Simulation summary

Ba₃Mg₂In₇ [R3̄m] was studied in SOGGA, where its density of states N(E) averaged over approximately E_F ± 0.4 eV equals 0.481 states/eV per atom.
Cs₃KHf₄Te₈ [R3m] was studied in HISS, where its density of states N(E) averaged over approximately E_F ± 0.4 eV equals 0.396 states/eV per atom and its ΔH_mix relative to KHfTe₂ (R3m) and CsHfTe₂ (R3m) equals 7.028 meV per atom.
Platinum replacing silver (Pt_Ag) (next to 12 Ag) in AuAg₇ [Fm3̄m] (1 in every 28 substituted) was studied in LDA, where its density of states N(E) averaged over approximately E_F ± 0.4 eV equals 0.266 states/eV per atom.
Within PBEsol, HfTi₃Cr₂Ir₂ [I4mm] is found to have a density of states N(E) averaged over approximately E_F ± 0.4 eV of 0.772 states/eV per atom, a modulus of rigidity (Hill average) of 89.26 GPa, an isotropic Young's modulus in the Voigt–Reuss–Hill (VRH) scheme of 234.5 GPa, a ΔH_mix relative to Hf₂CrIr (P4/mmm) and Ti₂CrIr (P4/mmm) of 27.28 meV per atom, a ν_H of 0.314 and an isotropic aggregate V_P of 5.328 km/s.
Within PBEsol, the neutral platinum vacancy (V_Pt) in Sr₂PtAl [R3m] (28 atoms per supercell) is found to have a density of states N(E) averaged over approximately E_F ± 0.4 eV of 0.850 states/eV per atom.
Within r²SCAN, RuIn₂BiO₈ [Cmmm] (remark: doubtful: a missing or small moment may come from starting with too little spin, or none) is found to have a density of states N(E) averaged over approximately E_F ± 0.4 eV of 0.195 states/eV per atom, a spin polarization near the Fermi level of 61.00 % and a largest on-site spin moment of 0.642 μ_B.
Phosphorus replacing arsenic (P_As) (5-fold site) in La₂Pd₄GeAs₃ [C222] (1 in every 9 substituted) was studied in HSE06, where its density of states N(E) averaged over approximately E_F ± 0.4 eV equals 0.328 states/eV per atom.
Within r²SCAN, Zr₂ZnN [R3̄m] is found to have a density of states N(E) averaged over approximately E_F ± 0.4 eV of 0.438 states/eV per atom.
Within vdW-DF, chlorine replacing oxygen (Cl_O) (next to 1 Cr and 2 Sc) in Sc₂IrCrO₈ [Cmmm] (Cl doping level: 6.25%) is found to have a density of states N(E) averaged over approximately E_F ± 0.4 eV of 0.458 states/eV per atom, a spin polarization near the Fermi level of 10.30 %, a total spin moment m_s of the cell of 5.491 μ_B and a largest on-site spin moment of 1.726 μ_B.
The neutral tin vacancy (V_Sn) (site 1 of 2) in CuGaSn₃O₈ [Cm] (26 atoms per supercell) was studied in HSE06, where its density of states N(E) averaged over approximately E_F ± 0.4 eV equals 0.006 states/eV per atom.
Within r²SCAN, the neutral barium vacancy (V_Ba) in Ba₂CuO₂F₂ [I4/mmm] (35 atoms per supercell) is found to have a density of states N(E) averaged over approximately E_F ± 0.4 eV of 0.221 states/eV per atom.
Within r²SCAN, tin replacing platinum (Sn_Pt) (site 1 of 2) in Pt₂Al [Pnma] (1 in every 16 substituted) is found to have a density of states N(E) averaged over approximately E_F ± 0.4 eV of 0.284 states/eV per atom.
La₃Ni₂N₃SbP [Cmcm] was studied in HSE06, where its density of states N(E) averaged over approximately E_F ± 0.4 eV equals 0.228 states/eV per atom and its ΔH_mix relative to La₃Ni₂N₃P₂ (I4/mmm) and La₃Ni₂N₃Sb₂ (I4/mmm) equals 15.78 meV per atom.
CaCu₄SbAs [Cmmm] was studied in r²SCAN, where its density of states N(E) averaged over approximately E_F ± 0.4 eV equals 0.216 states/eV per atom and its ΔH_mix relative to CaCu₄Sb₂ (P42/mnm) and CaCu₄As₂ (P42/mnm) equals 12.69 meV per atom.
RhCo₂NiAl₄ [R3̄m] was studied in HSE03, where its density of states N(E) averaged over approximately E_F ± 0.4 eV equals 0.230 states/eV per atom, its spin polarization near the Fermi level equals -0.84 % and its largest on-site spin moment equals 1.423 μ_B.
Within LDA, silicon replacing gallium (Si_Ga) in Mg₂Ga₂Al₃ [C2/m] (1 in every 8 substituted) is found to have a density of states N(E) averaged over approximately E_F ± 0.4 eV of 0.301 states/eV per atom.
Within rev-vdW-DF2, body-centered cubic Nb is found to have a density of states N(E) averaged over approximately E_F ± 0.4 eV of 1.445 states/eV per atom.
Within r2SCAN+SOC, indium replacing scandium (In_Sc) in Sc₂ZrN₂ [R3̄m] (1 in every 14 substituted) is found to have a density of states N(E) averaged over approximately E_F ± 0.4 eV of 0.495 states/eV per atom.
Within HSE06, ZrTaW4 [P63mc] is found to have a density of states N(E) averaged over approximately E_F ± 0.4 eV of 0.410 states/eV per atom, a modulus of rigidity (Hill average) of 103.2 GPa, an isotropic Young's modulus in the Voigt–Reuss–Hill (VRH) scheme of 272.6 GPa, a largest normal-mode wavenumber at the simulation cell's Brillouin-zone center of 273.0 cm⁻¹, a ν_H of 0.320 and an isotropic aggregate V_P of 5.000 km/s.
CoCu₂ [I4/mmm] was studied in PBEsol, where its density of states N(E) averaged over approximately E_F ± 0.4 eV equals 0.874 states/eV per atom, its spin polarization near the Fermi level equals -60.44 %, its modulus of rigidity (Hill average) equals 66.35 GPa, its isotropic Young's modulus in the Voigt–Reuss–Hill (VRH) scheme equals 177.8 GPa, its elastic stiffness c11 equals 312.1 GPa and its elastic stiffness c12 equals 98.98 GPa.
Within PBEsol, zinc replacing aluminum (Zn_Al) (11-fold site) in ZrPdAl₅ [P4/mmm] (1 in every 20 substituted) is found to have a density of states N(E) averaged over approximately E_F ± 0.4 eV of 0.373 states/eV per atom.
Within PBEsol, indium replacing copper (In_Cu) in Pt₂CuAl [P4/mmm] (In doping level: 8.33%) is found to have a density of states N(E) averaged over approximately E_F ± 0.4 eV of 0.211 states/eV per atom.
Arsenic replacing ruthenium (As_Ru) in B2 RuAl [Pm3̄m] (1 in every 16 substituted) was studied in HSE06, where its density of states N(E) averaged over approximately E_F ± 0.4 eV equals 0.392 states/eV per atom.
Germanium replacing tin (Ge_Sn) in Hf₅SnSb₂ [C2/c] (1 in every 4 substituted) was studied in LDA, where its density of states N(E) averaged over approximately E_F ± 0.4 eV equals 0.701 states/eV per atom.
Gallium replacing cadmium (Ga_Cd) in monteponite (CdO) (1 in every 16 substituted) was studied in optB86b-vdW, where its density of states N(E) averaged over approximately E_F ± 0.4 eV equals 0.039 states/eV per atom.
In₃S₄ [Fd3̄m] was studied in PBEsol+SOC, where its density of states N(E) averaged over approximately E_F ± 0.4 eV equals 0.327 states/eV per atom.
Silicon replacing germanium (Si_Ge) in IrGe₂ [Fm3̄m] (1 in every 16 substituted) was studied in r²SCAN, where its density of states N(E) averaged over approximately E_F ± 0.4 eV equals 0.413 states/eV per atom.
Gallium replacing zinc (Ga_Zn) in Mg₅Zn [R32] (1 in every 8 substituted) was studied in HSE06, where its density of states N(E) averaged over approximately E_F ± 0.4 eV equals 0.297 states/eV per atom.
Zr₄V₃Fe₃W₂ [R3̄m] was studied in PBEsol, where its density of states N(E) averaged over approximately E_F ± 0.4 eV equals 1.190 states/eV per atom, its spin polarization near the Fermi level equals -7.57 % and its largest on-site spin moment equals 0.914 μ_B.
Mercury replacing indium (Hg_In) in Y₄Zn₃In [R3̄m] (1 in every 4 substituted) was studied in r²SCAN, where its density of states N(E) averaged over approximately E_F ± 0.4 eV equals 0.708 states/eV per atom.
Within HSE06, the neutral carbon vacancy (Vac_C) (site 2 of 3) in Ta₄V₂C₃ [P3m1] (36 atoms per supercell) is found to have a density of states N(E) averaged over approximately E_F ± 0.4 eV of 0.345 states/eV per atom.
The neutral hafnium vacancy (V_Hf) (site 1 of 4) in Hf₄ZrS₉Te [P3m1] (45 atoms per supercell) was studied in HSE06+D3(BJ), where its density of states N(E) averaged over approximately E_F ± 0.4 eV equals 0.038 states/eV per atom.